formula	case	functional	binding energy (BE) of one additional Pd atom [eV]	partial atomic volume of a single added Pd atom [Å³]	difference in total cell magnetic moment (with minus without one interstitial Pd atom) [μB]
G-phase Hf6Pd16Si7	Pd(i) center	r²SCAN	0.55	12.9	0.00